Formula  Space group  Functional  Result
Zn3Cd2SeSTe3  Cm, no. 8  DFT (r2SCAN)  mean nearest-neighbour (NN) distance of sulfur for a coordination number of 4 2.517 Å; mean nearest-neighbour (NN) distance of selenium for a coordination number of 4 2.609 Å
Ga$_{2}$CuPSeS  C222$_{1}$, #20  hybrid DFT (HSE06)  mean nearest-neighbour (NN) distance of sulfur for a coordination number of 4 2.316 Å
Sr2Ag4TeS3  Amm2  hybrid DFT (HSE06)  mean nearest-neighbour (NN) distance of sulfur for a coordination number of 4 2.709 Å
VCu$_{3}$Se$_{2}$S$_{2}$  Cmm2, #35  DFT (r2SCAN)  mean nearest-neighbour (NN) distance of sulfur for a coordination number of 4 2.258 Å
Al$_{2}$Ga$_{4}$Ag$_{6}$Se$_{5}$S$_{7}$  P1, #1  DFT (r2SCAN)  mean nearest-neighbour (NN) distance of sulfur for a coordination number of 4 2.420 Å
GaCd$_{2}$LiSe$_{3}$S  Cm, #8  DFT (PBEsol)  mean nearest-neighbour (NN) distance of sulfur for a coordination number of 4 2.451 Å; mean nearest-neighbour (NN) distance of selenium for a coordination number of 4 2.556 Å
Li4Ge2S3O3  P1  DFT (r2SCAN)  mean nearest-neighbour (NN) distance of sulfur for a coordination number of 4 2.318 Å
ordered CdS$_{0.75}$Te$_{0.25}$  Cm, #8  DFT (r2SCAN)  mean nearest-neighbour (NN) distance of sulfur for a coordination number of 4 2.577 Å
V3S4  C2/m  DFT (r2SCAN)  mean nearest-neighbour (NN) distance of sulfur for a coordination number of 4 2.400 Å
HgCu$_{2}$GeTeS$_{3}$  Cm, #8  DFT (r2SCAN)  mean nearest-neighbour (NN) distance of sulfur for a coordination number of 4 2.380 Å; mean nearest-neighbour (NN) distance of tellurium for a coordination number of 4 2.617 Å
Zn$_{2}$Cd$_{3}$MgTe$_{2}$S$_{4}$  Cm, #8  hybrid DFT (HSE06)  mean nearest-neighbour (NN) distance of sulfur for a coordination number of 4 2.495 Å; mean nearest-neighbour (NN) distance of tellurium for a coordination number of 4 2.735 Å
GeCr$_{2}$VSeS$_{5}$  P1, #1  DFT (PBEsol)  mean nearest-neighbour (NN) distance of sulfur for a coordination number of 4 2.415 Å